Relaxed structures from a DFT study of Ni substituting for Al at the (211) twin boundary in θ-CuAl2

They can include metastable forms and reference structures, such as a clean host or a free molecule. Learned potentials proposed many of the starting structures, and made any amorphous part.

A periodic cell (Al95Cu48Ni), relaxed in r2SCAN with the first 24 atoms held:
144
Lattice="6.8402 -4.8015 0 1.689 9.603 0 0 0 28.1067" pbc="T T T"
Cu 1.464 2.077 0.713
Cu 2.308 6.878 0.713
Al 4.456 -0.753 1.02
Al 5.3 4.048 1.02
Al 5.98 -3.622 1.318
Al 6.825 1.18 1.318
Al 1.536 -0.371 1.495
Al 2.381 4.43 1.495
Al 3.8 1.877 1.702
Al 4.644 6.678 1.702
Cu 6.787 -1.255 1.821
Cu 7.631 3.546 1.821
Cu 1.587 2.341 26.371
Cu 2.431 7.142 26.371
Al 5.429 0.671 26.752
Al 6.273 5.473 26.752
Al 0.71 0.084 27.033
Al 1.554 4.885 27.033
Al 2.979 -1.721 27.088
Al 3.823 3.08 27.088
Al 6.177 -1.979 27.387
Al 7.022 2.823 27.387
Cu 3.087 0.707 27.653
Cu 3.932 5.509 27.653
Cu 5.316 0.288 3.061
Cu 6.161 5.089 3.059
Al 1.447 2.045 3.263
Al 2.292 6.844 3.265
Al 5.303 -2.199 3.71
Al 2.991 -0.586 3.682
Al 6.145 2.605 3.711
Al 3.835 4.216 3.682
Al 7.622 -0.098 4.016
Al 8.469 4.704 4.014
Cu 3.789 1.744 4.246
Cu 4.639 6.545 4.245
Cu 2.272 3.195 5.411
Cu 3.121 7.999 5.404
Al 5.276 0.199 5.616
Al 6.125 5.003 5.616
Al 6.771 -2.463 5.942
Al 7.62 2.344 5.939
Al 2.287 0.729 6.069
Al 3.129 5.534 6.063
Al 3.789 -1.925 6.365
Al 4.626 2.885 6.36
Cu 7.611 -0.137 6.569
Cu 8.462 4.667 6.571
Cu 6.108 1.335 7.736
Cu 5.271 -3.482 7.759
Al 2.261 3.112 7.966
Al 3.118 7.916 7.957
Al 3.775 0.468 8.307
Al 4.605 5.269 8.304
Al 6.097 -1.143 8.363
Al 6.948 3.651 8.369
Al 0.779 0.973 8.706
Al 1.617 5.794 8.681
Cu 3.765 -2.018 8.915
Cu 4.61 2.816 8.907
Cu 2.287 -0.57 10.103
Cu 3.091 4.256 10.085
Al 5.217 -3.597 10.312
Al 6.1 1.307 10.279
Al 0.797 3.368 10.546
Al 1.624 8.157 10.561
Al 3.134 1.805 10.734
Al 3.987 6.539 10.789
Al 4.629 -0.845 11.008
Cu 0.768 0.855 11.243
Al 5.287 3.943 11.17
Cu 1.596 5.706 11.204
Cu 6.122 -2.364 12.307
Cu 6.926 2.396 12.359
Al 2.283 -0.724 12.681
Ni 3.006 4.06 12.795
Al 7.209 -0.19 13.033
Al 7.865 4.679 12.988
Al 5.589 6.508 13.035
Al 4.587 1.864 13.06
Al 1.626 2.018 13.212
Al 2.416 6.599 13.301
Cu 4.684 -0.663 13.555
Cu 5.518 4.091 13.653
Cu 6.32 -2.042 14.746
Cu 7.155 2.724 14.783
Al 3.286 0.732 15.066
Al 4.136 5.511 15.059
Al 1.954 3.636 15.205
Al 2.663 8.39 15.286
Al 6.252 0.364 15.545
Al 7.082 5.182 15.544
Al 3.96 -1.882 15.731
Cu 0.978 1.265 15.827
Al 4.813 2.897 15.791
Cu 1.817 6.057 15.898
Cu 2.414 -0.3 17.092
Cu 3.267 4.512 17.12
Al 6.294 -2.044 17.296
Al 7.152 2.756 17.338
Al 4.748 0.581 17.714
Al 2.437 2.198 17.709
Al 5.592 5.383 17.72
Al 3.277 7.002 17.758
Al 0.115 0.114 18.042
Al 0.954 4.89 18.064
Cu 3.938 -1.746 18.283
Cu 4.787 3.053 18.306
Cu 5.447 -3.194 19.452
Cu 6.29 1.596 19.468
Al 2.433 -0.211 19.651
Al 3.284 4.594 19.667
Al 0.949 2.449 19.966
Al 1.784 7.251 19.985
Al 5.425 -0.735 20.11
Al 6.273 4.071 20.115
Al 3.927 1.906 20.405
Al 4.772 6.717 20.4
Cu 0.092 0.13 20.609
Cu 0.937 4.922 20.621
Cu 2.43 3.451 21.782
Cu 3.272 8.26 21.782
Al 5.433 -3.126 22.011
Al 6.28 1.671 22.02
Al 3.93 -0.489 22.348
Al 4.775 4.313 22.35
Al 1.591 1.129 22.408
Al 2.439 5.93 22.408
Al 7.763 3.813 22.75
Al 6.92 -0.995 22.754
Cu 3.931 1.981 22.955
Cu 4.774 6.785 22.953
Cu 5.412 0.54 24.167
Cu 6.258 5.344 24.164
Al 2.426 3.502 24.323
Al 3.269 8.307 24.322
Al 6.906 -3.39 24.6
Al 7.751 1.412 24.6
Al 4.532 -1.788 24.816
Al 5.378 3.015 24.816
Al 3.078 0.81 25.084
Al 3.924 5.612 25.083
Cu 6.914 -0.909 25.307
Cu 7.758 3.894 25.308

A periodic cell (Al95Cu48Ni), relaxed in r2SCAN with the first 24 atoms held:
144
Lattice="6.8402 -4.8015 0 1.689 9.603 0 0 0 28.1067" pbc="T T T"
Cu 1.464 2.077 0.713
Cu 2.308 6.878 0.713
Al 4.456 -0.753 1.02
Al 5.3 4.048 1.02
Al 5.98 -3.622 1.318
Al 6.825 1.18 1.318
Al 1.536 -0.371 1.495
Al 2.381 4.43 1.495
Al 3.8 1.877 1.702
Al 4.644 6.678 1.702
Cu 6.787 -1.255 1.821
Cu 7.631 3.546 1.821
Cu 1.587 2.341 26.371
Cu 2.431 7.142 26.371
Al 5.429 0.671 26.752
Al 6.273 5.473 26.752
Al 0.71 0.084 27.033
Al 1.554 4.885 27.033
Al 2.979 -1.721 27.088
Al 3.823 3.08 27.088
Al 6.177 -1.979 27.387
Al 7.022 2.823 27.387
Cu 3.087 0.707 27.653
Cu 3.932 5.509 27.653
Cu 5.325 0.298 3.063
Cu 6.171 5.099 3.061
Al 1.459 2.063 3.27
Al 2.304 6.864 3.269
Al 5.315 -2.186 3.715
Al 3.003 -0.562 3.68
Al 6.159 2.617 3.718
Al 3.847 4.239 3.681
Al 7.634 -0.08 4.014
Al 8.48 4.72 4.012
Cu 3.805 1.769 4.25
Cu 4.651 6.568 4.244
Cu 2.296 3.234 5.414
Cu 3.143 8.03 5.413
Al 5.302 0.239 5.626
Al 6.147 5.036 5.623
Al 6.802 -2.416 5.943
Al 7.639 2.389 5.945
Al 2.316 0.765 6.075
Al 3.16 5.567 6.073
Al 3.813 -1.89 6.354
Al 4.649 2.922 6.367
Cu 7.644 -0.086 6.579
Cu 8.493 4.711 6.574
Cu 5.309 -3.422 7.744
Cu 6.146 1.385 7.758
Al 2.299 3.181 7.976
Al 3.159 7.971 7.967
Al 3.805 0.532 8.313
Al 4.651 5.331 8.305
Al 6.148 -1.092 8.386
Al 6.978 3.71 8.377
Al 0.822 1.036 8.697
Al 1.658 5.852 8.71
Cu 3.815 -1.943 8.904
Cu 4.629 2.855 8.92
Cu 2.33 -0.497 10.101
Cu 3.162 4.328 10.107
Al 5.311 -3.467 10.29
Al 6.136 1.353 10.298
Al 0.851 3.455 10.601
Al 1.681 8.269 10.577
Al 3.154 1.833 10.803
Al 4.061 6.642 10.773
Al 4.668 -0.793 11.042
Al 5.474 4.04 11.036
Cu 0.803 0.963 11.222
Cu 1.651 5.782 11.258
Cu 6.21 -2.285 12.324
Cu 6.997 2.552 12.321
Al 2.351 -0.465 12.675
Al 3.119 4.115 12.68
Al 5.641 6.574 13.047
Al 7.14 -0.062 13.091
Al 4.718 1.767 13.07
Ni 1.901 2.026 13.21
Al 8.089 4.86 13.172
Al 2.485 6.867 13.258
Cu 4.682 -0.671 13.602
Cu 5.532 4.133 13.587
Cu 6.201 -2.189 14.733
Cu 7.054 2.623 14.744
Al 3.18 0.804 15.028
Al 4.099 5.543 15.052
Al 1.794 3.409 15.203
Al 2.509 8.287 15.454
Al 6.112 0.272 15.561
Al 6.941 5.087 15.583
Al 3.879 -1.859 15.73
Cu 0.836 1.125 15.806
Al 4.769 2.911 15.765
Cu 1.707 5.892 15.787
Cu 2.35 -0.342 17.086
Cu 3.18 4.427 17.056
Al 6.22 -2.133 17.28
Al 7.075 2.643 17.297
Al 4.656 0.533 17.733
Al 2.347 2.13 17.706
Al 5.492 5.33 17.743
Al 3.2 6.904 17.751
Al 0.033 0.005 18.05
Al 0.882 4.803 18.044
Cu 3.874 -1.803 18.28
Cu 4.72 3.001 18.293
Cu 5.395 -3.255 19.441
Cu 6.237 1.541 19.448
Al 2.386 -0.254 19.646
Al 3.221 4.542 19.637
Al 0.896 2.399 19.961
Al 1.736 7.195 19.977
Al 5.375 -0.791 20.1
Al 6.22 4.011 20.107
Al 3.882 1.861 20.404
Al 4.723 6.658 20.399
Cu 0.044 0.073 20.604
Cu 0.885 4.871 20.609
Cu 2.393 3.412 21.773
Cu 3.238 8.214 21.775
Al 5.399 -3.168 22.002
Al 6.245 1.634 22.006
Al 3.899 -0.521 22.348
Al 4.743 4.281 22.348
Al 1.56 1.087 22.398
Al 2.407 5.887 22.397
Al 7.731 3.77 22.75
Al 6.887 -1.032 22.752
Cu 3.902 1.95 22.953
Cu 4.748 6.751 22.952
Cu 5.396 0.518 24.164
Cu 6.241 5.32 24.163
Al 2.412 3.489 24.312
Al 3.254 8.29 24.311
Al 6.894 -3.403 24.601
Al 7.741 1.397 24.601
Al 4.52 -1.808 24.809
Al 5.364 2.993 24.809
Al 3.066 0.791 25.088
Al 3.91 5.592 25.087
Cu 6.905 -0.92 25.306
Cu 7.749 3.882 25.306

A periodic cell (Al95Cu48Ni), relaxed in r2SCAN with the first 24 atoms held:
144
Lattice="6.8402 -4.8015 0 1.689 9.603 0 0 0 28.1067" pbc="T T T"
Cu 1.464 2.077 0.713
Cu 2.308 6.878 0.713
Al 4.456 -0.753 1.02
Al 5.3 4.048 1.02
Al 5.98 -3.622 1.318
Al 6.825 1.18 1.318
Al 1.536 -0.371 1.495
Al 2.381 4.43 1.495
Al 3.8 1.877 1.702
Al 4.644 6.678 1.702
Cu 6.787 -1.255 1.821
Cu 7.631 3.546 1.821
Cu 1.587 2.341 26.371
Cu 2.431 7.142 26.371
Al 5.429 0.671 26.752
Al 6.273 5.473 26.752
Al 0.71 0.084 27.033
Al 1.554 4.885 27.033
Al 2.979 -1.721 27.088
Al 3.823 3.08 27.088
Al 6.177 -1.979 27.387
Al 7.022 2.823 27.387
Cu 3.087 0.707 27.653
Cu 3.932 5.509 27.653
Cu 5.326 0.3 3.061
Cu 6.169 5.102 3.06
Al 1.46 2.064 3.271
Al 2.305 6.867 3.273
Al 5.315 -2.184 3.716
Al 3.003 -0.558 3.685
Al 6.159 2.619 3.717
Al 3.849 4.244 3.685
Al 7.637 -0.079 4.012
Al 8.477 4.723 4.017
Cu 3.808 1.771 4.248
Cu 4.652 6.575 4.25
Cu 2.298 3.232 5.418
Cu 3.142 8.041 5.42
Al 5.306 0.243 5.625
Al 6.152 5.052 5.629
Al 6.797 -2.404 5.944
Al 7.648 2.4 5.943
Al 2.323 0.77 6.085
Al 3.164 5.572 6.075
Al 3.807 -1.874 6.369
Al 4.659 2.929 6.356
Cu 7.653 -0.079 6.575
Cu 8.496 4.729 6.584
Cu 6.157 1.4 7.741
Cu 5.315 -3.401 7.764
Al 2.31 3.184 7.977
Al 3.146 7.995 7.988
Al 3.81 0.55 8.328
Al 4.653 5.353 8.309
Al 6.138 -1.07 8.378
Al 6.995 3.725 8.387
Al 0.822 1.059 8.737
Al 1.664 5.854 8.71
Cu 3.795 -1.922 8.919
Cu 4.652 2.881 8.905
Cu 2.307 -0.464 10.138
Cu 3.17 4.333 10.115
Al 5.323 -3.426 10.305
Al 6.149 1.359 10.278
Al 0.834 3.479 10.591
Al 1.677 8.301 10.609
Al 3.214 1.856 10.787
Al 4.046 6.659 10.782
Al 4.636 -0.739 11.042
Al 5.516 4.053 11.024
Cu 0.854 1.026 11.341
Cu 1.637 5.77 11.272
Cu 6.154 -2.214 12.315
Cu 6.992 2.534 12.326
Al 3.175 4.177 12.647
Al 2.305 -0.548 12.723
Al 4.762 1.741 13.092
Al 7.942 4.823 13.117
Al 5.607 6.559 13.074
Al 7.269 -0.066 13.311
Al 2.453 6.859 13.277
Cu 4.649 -0.67 13.606
Al 1.541 2.179 13.556
Cu 5.486 4.111 13.594
Cu 6.052 -2.3 14.725
Cu 6.976 2.582 14.751
Al 4.035 5.508 15.05
Al 3.231 0.716 15.112
Al 2.464 8.285 15.445
Al 6.051 0.239 15.628
Al 6.886 5.04 15.59
Al 3.805 -1.934 15.752
Cu 0.812 1.078 15.793
Al 4.665 2.912 15.753
Ni 1.15 3.552 15.836
Cu 1.697 5.931 15.78
Cu 2.303 -0.373 17.116
Cu 3.17 4.465 17.076
Al 6.174 -2.199 17.249
Al 7.012 2.656 17.289
Al 2.287 2.173 17.606
Al 4.579 0.548 17.761
Al 5.457 5.323 17.762
Al 3.169 6.906 17.762
Al 0.883 4.812 18.01
Al 1.692 9.578 18.064
Cu 3.86 -1.807 18.295
Cu 4.671 3 18.304
Cu 5.395 -3.261 19.437
Cu 6.219 1.524 19.423
Al 3.212 4.548 19.646
Al 2.364 -0.261 19.656
Al 0.925 2.364 19.952
Al 1.711 7.192 19.99
Al 5.367 -0.806 20.104
Al 6.211 3.998 20.098
Al 3.865 1.851 20.405
Al 4.718 6.654 20.41
Cu 0.028 0.065 20.621
Cu 0.872 4.849 20.582
Cu 2.383 3.408 21.778
Cu 3.229 8.205 21.783
Al 5.392 -3.174 22.001
Al 6.236 1.619 21.99
Al 3.89 -0.524 22.346
Al 4.736 4.275 22.344
Al 1.557 1.081 22.396
Al 2.395 5.877 22.39
Al 6.882 -1.036 22.747
Al 7.718 3.757 22.748
Cu 3.901 1.946 22.954
Cu 4.743 6.745 22.954
Cu 5.396 0.513 24.16
Cu 6.236 5.315 24.163
Al 2.407 3.488 24.31
Al 3.252 8.286 24.313
Al 6.889 -3.402 24.603
Al 7.738 1.393 24.602
Al 4.516 -1.812 24.808
Al 5.36 2.989 24.809
Al 3.066 0.788 25.088
Al 3.908 5.589 25.09
Cu 6.9 -0.922 25.309
Cu 7.747 3.88 25.303

A periodic cell (Al95Cu48Ni), relaxed in r2SCAN with the first 24 atoms held:
144
Lattice="6.8402 -4.8015 0 1.689 9.603 0 0 0 28.1067" pbc="T T T"
Cu 1.464 2.077 0.713
Cu 2.308 6.878 0.713
Al 4.456 -0.753 1.02
Al 5.3 4.048 1.02
Al 5.98 -3.622 1.318
Al 6.825 1.18 1.318
Al 1.536 -0.371 1.495
Al 2.381 4.43 1.495
Al 3.8 1.877 1.702
Al 4.644 6.678 1.702
Cu 6.787 -1.255 1.821
Cu 7.631 3.546 1.821
Cu 1.587 2.341 26.371
Cu 2.431 7.142 26.371
Al 5.429 0.671 26.752
Al 6.273 5.473 26.752
Al 0.71 0.084 27.033
Al 1.554 4.885 27.033
Al 2.979 -1.721 27.088
Al 3.823 3.08 27.088
Al 6.177 -1.979 27.387
Al 7.022 2.823 27.387
Cu 3.087 0.707 27.653
Cu 3.932 5.509 27.653
Cu 5.322 0.289 3.063
Cu 6.167 5.09 3.058
Al 1.453 2.047 3.265
Al 2.3 6.848 3.268
Al 5.31 -2.198 3.712
Al 2.997 -0.582 3.682
Al 6.153 2.607 3.712
Al 3.842 4.22 3.683
Al 7.631 -0.097 4.012
Al 8.477 4.704 4.016
Cu 3.8 1.747 4.245
Cu 4.65 6.549 4.247
Cu 2.286 3.202 5.41
Cu 3.136 8.002 5.414
Al 5.285 0.201 5.622
Al 6.137 5.009 5.621
Al 6.785 -2.449 5.945
Al 7.636 2.353 5.939
Al 2.303 0.738 6.072
Al 3.148 5.538 6.071
Al 3.793 -1.922 6.374
Al 4.639 2.891 6.363
Cu 7.631 -0.121 6.565
Cu 8.478 4.682 6.568
Cu 6.122 1.345 7.731
Cu 5.285 -3.471 7.764
Al 2.286 3.141 7.963
Al 3.109 7.927 7.978
Al 3.783 0.484 8.311
Al 4.627 5.281 8.306
Al 6.102 -1.124 8.352
Al 6.995 3.643 8.368
Al 0.802 1.014 8.699
Al 1.624 5.8 8.714
Cu 3.767 -1.995 8.928
Cu 4.629 2.823 8.918
Cu 2.255 -0.531 10.099
Cu 3.122 4.267 10.115
Al 5.291 -3.485 10.287
Al 6.105 1.268 10.266
Al 0.77 3.395 10.547
Al 3.116 1.788 10.74
Al 3.918 6.619 10.732
Al 1.585 8.248 10.668
Al 4.57 -0.8 11.044
Al 5.407 3.928 11.072
Cu 0.775 0.943 11.26
Cu 1.596 5.696 11.264
Cu 6.073 -2.31 12.335
Ni 7.237 4.861 12.348
Cu 6.898 2.392 12.36
Al 2.197 -0.674 12.692
Al 3.034 4.075 12.708
Al 6.953 -0.09 12.994
Al 4.641 1.682 13.016
Al 5.494 6.496 12.969
Al 2.347 6.788 13.328
Al 1.413 1.905 13.376
Cu 4.551 -0.722 13.597
Cu 5.359 4.013 13.609
Cu 6.262 -1.981 14.775
Cu 7.073 2.722 14.76
Al 3.212 0.738 15.083
Al 7.072 5.228 15.089
Al 4.07 5.529 15.054
Al 1.749 3.619 15.36
Al 2.548 8.436 15.359
Al 6.167 0.402 15.571
Al 3.897 -1.904 15.739
Al 4.734 2.905 15.765
Cu 0.886 1.256 15.879
Cu 1.761 6.058 15.88
Cu 2.373 -0.298 17.117
Cu 3.236 4.518 17.119
Al 6.254 -2.036 17.314
Al 7.098 2.76 17.308
Al 5.665 5.357 17.558
Al 4.685 0.583 17.74
Al 2.39 2.199 17.747
Al 3.258 6.983 17.747
Al 0.063 0.083 18.046
Al 0.921 4.899 18.069
Cu 3.902 -1.774 18.277
Cu 4.753 3.068 18.291
Cu 5.411 -3.215 19.436
Cu 6.256 1.602 19.456
Al 2.407 -0.224 19.66
Al 3.252 4.592 19.668
Al 0.909 2.448 19.98
Al 1.757 7.247 19.977
Al 5.393 -0.743 20.101
Al 6.236 4.075 20.094
Al 3.899 1.906 20.401
Al 4.749 6.702 20.4
Cu 0.064 0.119 20.61
Cu 0.902 4.922 20.622
Cu 2.405 3.447 21.784
Cu 3.252 8.251 21.784
Al 5.413 -3.133 22.007
Al 6.256 1.674 22.012
Al 3.91 -0.496 22.343
Al 4.755 4.307 22.349
Al 1.572 1.122 22.402
Al 2.421 5.924 22.399
Al 6.899 -1 22.752
Al 7.746 3.807 22.75
Cu 3.912 1.974 22.955
Cu 4.759 6.777 22.955
Cu 5.403 0.538 24.162
Cu 6.249 5.339 24.165
Al 2.414 3.5 24.32
Al 3.261 8.303 24.32
Al 6.9 -3.392 24.603
Al 7.744 1.41 24.6
Al 4.526 -1.79 24.81
Al 5.369 3.01 24.813
Al 3.073 0.806 25.087
Al 3.918 5.605 25.086
Cu 6.906 -0.908 25.308
Cu 7.752 3.891 25.308

A slab (Al95Cu48Ni), relaxed in r2SCAN with the first 24 atoms held:
144
Lattice="6.8402 -4.8015 0 1.689 9.603 0 0 0 39.64" pbc="T T F"
Cu 1.571 2.317 17.955
Cu 2.416 7.118 17.955
Al 5.417 0.649 18.338
Al 6.262 5.45 18.338
Al 0.703 0.057 18.611
Al 1.547 4.858 18.611
Al 2.96 -1.743 18.666
Al 3.805 3.059 18.666
Al 6.166 -2.003 18.966
Al 7.01 2.799 18.966
Cu 3.075 0.682 19.226
Cu 3.92 5.484 19.226
Cu 1.445 2.041 20.403
Cu 2.289 6.843 20.403
Al 4.431 -0.789 20.708
Al 5.276 4.013 20.708
Al 5.963 -3.666 20.989
Al 6.808 1.135 20.989
Al 1.511 -0.405 21.178
Al 2.356 4.396 21.178
Al 3.778 1.839 21.382
Al 4.623 6.64 21.382
Cu 6.763 -1.296 21.505
Cu 7.607 3.505 21.505
Cu 7.228 2.965 6.43
Cu 6.366 -1.71 6.574
Al 6.074 0.793 6.916
Al 1.998 3.466 6.921
Al 7.157 5.395 6.987
Al 4.338 6.196 6.956
Al 2.637 8.397 7.043
Al 4.987 3.491 7.071
Al 4.08 -1.037 7.176
Cu 1.754 6.021 7.409
Cu 0.978 1.307 7.468
Ni 3.672 1.597 7.567
Cu 3.295 4.613 8.678
Cu 2.376 -0.21 8.757
Al 6.25 -2.077 8.984
Al 7.182 2.76 8.952
Al 5.661 5.364 9.297
Al 4.754 0.544 9.403
Al 3.221 7.048 9.434
Al 2.353 2.245 9.478
Al 0.946 4.892 9.598
Al 0.1 0.113 9.666
Cu 3.906 -1.754 9.829
Cu 4.779 3.05 9.759
Cu 6.26 1.591 11.049
Cu 5.386 -3.219 11.076
Al 3.258 4.555 11.244
Al 2.41 -0.227 11.28
Al 0.864 2.44 11.629
Al 1.734 7.232 11.6
Al 5.401 -0.757 11.715
Al 6.232 4.047 11.666
Al 3.916 1.92 11.97
Al 4.74 6.703 11.985
Cu 0.047 0.101 12.233
Cu 0.911 4.908 12.205
Cu 2.404 3.434 13.384
Cu 3.243 8.231 13.379
Al 5.397 -3.152 13.619
Al 6.249 1.638 13.602
Al 3.902 -0.521 13.926
Al 4.742 4.284 13.917
Al 1.564 1.108 14.003
Al 2.408 5.903 14.003
Al 6.896 -1.021 14.342
Al 7.729 3.775 14.348
Cu 3.905 1.95 14.533
Cu 4.742 6.754 14.547
Cu 5.386 0.511 15.745
Cu 6.228 5.311 15.746
Al 2.403 3.471 15.908
Al 3.245 8.275 15.912
Al 6.877 -3.411 16.195
Al 7.72 1.392 16.196
Al 4.513 -1.814 16.4
Al 5.357 2.986 16.393
Al 3.058 0.781 16.67
Al 3.901 5.584 16.67
Cu 6.891 -0.929 16.896
Cu 7.737 3.873 16.894
Cu 5.307 0.253 22.738
Cu 6.152 5.055 22.738
Al 1.436 2.011 22.946
Al 2.281 6.811 22.946
Al 5.289 -2.233 23.385
Al 2.982 -0.617 23.352
Al 6.133 2.568 23.385
Al 3.827 4.185 23.353
Al 7.615 -0.13 23.69
Al 8.461 4.671 23.69
Cu 3.784 1.71 23.921
Cu 4.629 6.511 23.922
Cu 2.275 3.173 25.08
Cu 3.119 7.974 25.08
Al 5.281 0.17 25.291
Al 6.126 4.972 25.291
Al 6.777 -2.481 25.615
Al 7.622 2.319 25.613
Al 2.28 0.707 25.734
Al 3.125 5.508 25.735
Al 3.785 -1.954 26.026
Al 4.629 2.847 26.025
Cu 7.621 -0.156 26.242
Cu 8.465 4.645 26.242
Cu 5.281 -3.492 27.417
Cu 6.125 1.31 27.416
Al 2.283 3.125 27.644
Al 3.128 7.926 27.644
Al 6.116 -1.161 28.042
Al 3.774 0.469 27.962
Al 6.96 3.641 28.042
Al 4.62 5.27 27.963
Al 0.79 0.98 28.367
Al 1.635 5.781 28.367
Cu 3.779 -2.002 28.566
Cu 4.623 2.799 28.565
Cu 2.297 -0.528 29.793
Cu 3.141 4.273 29.794
Al 5.292 -3.511 29.982
Al 6.137 1.29 29.981
Al 0.778 3.422 30.212
Al 1.622 8.223 30.212
Al 3.148 1.787 30.336
Al 3.992 6.589 30.336
Al 4.648 -0.867 30.667
Al 5.493 3.934 30.667
Cu 0.772 0.961 30.917
Cu 1.616 5.762 30.917
Cu 6.136 -2.363 32.166
Cu 6.98 2.438 32.166
Al 2.433 -0.307 32.393
Al 3.278 4.497 32.395
Al 6.934 -0.049 32.59
Al 7.778 4.753 32.588
Al 4.588 1.694 32.652
Al 5.433 6.496 32.651
Al 1.742 2.345 32.754
Al 2.585 7.146 32.755
Cu 4.656 -0.754 33.156
Cu 5.501 4.048 33.156

A slab (Al95Cu48Ni), relaxed in r2SCAN with the first 24 atoms held:
144
Lattice="6.8402 -4.8015 0 1.689 9.603 0 0 0 39.64" pbc="T T F"
Cu 1.571 2.317 17.955
Cu 2.416 7.118 17.955
Al 5.417 0.649 18.338
Al 6.262 5.45 18.338
Al 0.703 0.057 18.611
Al 1.547 4.858 18.611
Al 2.96 -1.743 18.666
Al 3.805 3.059 18.666
Al 6.166 -2.003 18.966
Al 7.01 2.799 18.966
Cu 3.075 0.682 19.226
Cu 3.92 5.484 19.226
Cu 1.445 2.041 20.403
Cu 2.289 6.843 20.403
Al 4.431 -0.789 20.708
Al 5.276 4.013 20.708
Al 5.963 -3.666 20.989
Al 6.808 1.135 20.989
Al 1.511 -0.405 21.178
Al 2.356 4.396 21.178
Al 3.778 1.839 21.382
Al 4.623 6.64 21.382
Cu 6.763 -1.296 21.505
Cu 7.607 3.505 21.505
Cu 6.273 -1.973 6.477
Cu 7.117 2.828 6.477
Al 3.359 1.128 6.882
Al 4.205 5.93 6.885
Al 6.204 0.477 6.98
Al 7.048 5.278 6.983
Al 1.707 3.535 7.051
Al 2.551 8.336 7.053
Al 4.052 -1.523 7.244
Al 4.896 3.277 7.245
Cu 0.912 1.22 7.472
Cu 1.757 6.021 7.471
Cu 2.39 -0.257 8.719
Cu 3.234 4.544 8.719
Al 6.266 -2.081 8.968
Al 7.111 2.72 8.968
Al 4.765 0.569 9.299
Al 5.609 5.371 9.3
Al 2.396 2.203 9.423
Al 3.241 7.005 9.423
Al 0.069 0.075 9.654
Al 0.913 4.877 9.653
Cu 3.916 -1.746 9.846
Cu 4.76 3.055 9.847
Cu 5.396 -3.217 11.071
Cu 6.24 1.583 11.07
Al 2.409 -0.237 11.268
Al 3.253 4.565 11.268
Al 0.892 2.427 11.589
Al 1.737 7.228 11.589
Al 5.387 -0.745 11.685
Al 6.232 4.055 11.685
Al 3.903 1.905 11.992
Al 4.747 6.706 11.992
Cu 0.053 0.096 12.216
Cu 0.898 4.898 12.216
Cu 2.396 3.427 13.382
Cu 3.241 8.229 13.381
Al 5.398 -3.16 13.615
Al 6.243 1.641 13.615
Al 3.895 -0.514 13.93
Al 4.74 4.287 13.93
Al 1.565 1.103 13.999
Al 2.409 5.905 13.998
Al 6.888 -1.026 14.344
Al 7.733 3.775 14.344
Cu 3.902 1.957 14.552
Cu 4.747 6.759 14.552
Cu 5.387 0.51 15.748
Cu 6.231 5.311 15.747
Al 2.401 3.474 15.912
Al 3.245 8.276 15.912
Al 6.879 -3.412 16.192
Al 7.724 1.389 16.192
Al 4.513 -1.814 16.405
Al 5.358 2.987 16.404
Al 3.059 0.782 16.673
Al 3.903 5.583 16.672
Cu 6.894 -0.93 16.895
Cu 7.738 3.871 16.895
Cu 5.304 0.256 22.736
Cu 6.149 5.057 22.739
Al 1.436 2.011 22.948
Al 2.279 6.814 22.947
Al 5.287 -2.231 23.382
Al 2.981 -0.615 23.356
Al 6.129 2.572 23.38
Al 3.824 4.185 23.362
Al 7.615 -0.131 23.693
Al 8.458 4.671 23.689
Cu 3.783 1.713 23.924
Cu 4.624 6.513 23.925
Cu 2.277 3.169 25.097
Cu 3.114 7.972 25.085
Al 5.287 0.18 25.292
Al 6.123 4.974 25.287
Al 6.775 -2.474 25.61
Al 7.618 2.321 25.608
Al 2.286 0.702 25.738
Al 3.126 5.508 25.748
Al 3.782 -1.943 26.023
Al 4.634 2.846 26.037
Cu 7.625 -0.146 26.238
Cu 8.466 4.65 26.244
Cu 5.273 -3.483 27.4
Cu 6.137 1.324 27.427
Al 2.294 3.141 27.663
Al 3.12 7.927 27.652
Al 3.786 0.462 27.933
Al 6.087 -1.144 28.001
Al 6.955 3.649 28.03
Al 4.62 5.265 27.982
Al 0.788 0.993 28.356
Al 1.639 5.775 28.391
Cu 3.767 -1.999 28.562
Cu 4.639 2.808 28.586
Cu 2.283 -0.533 29.814
Cu 3.158 4.272 29.88
Al 5.323 -3.466 29.968
Al 6.167 1.312 30.033
Al 3.132 1.767 30.231
Al 0.732 3.466 30.154
Al 1.596 8.275 30.201
Al 4.04 6.584 30.337
Al 4.631 -0.857 30.65
Al 5.564 3.982 30.678
Cu 0.756 1.016 30.883
Cu 1.674 5.835 30.959
Ni 2.057 2.825 32.067
Cu 6.198 -2.269 32.172
Cu 6.976 2.445 32.224
Al 2.461 0.194 32.46
Al 3.366 4.724 32.567
Al 7.857 4.821 32.598
Al 5.538 6.617 32.646
Al 7.211 -0.107 32.715
Al 4.456 2.018 32.717
Al 2.721 7.427 32.674
Cu 4.744 -0.488 33.06
Cu 5.607 4.187 33.202
